Crystal, Space group, Theory, Total energy relative to the hexagonal close-packed (A3) phase [meV/atom]
xenon, "Im-3m, No. 229", HSE06+D3, 4.52
krypton, "Im-3m, No. 229", PET-OMAD-S+D3(BJ) (machine-learned potential), 24.20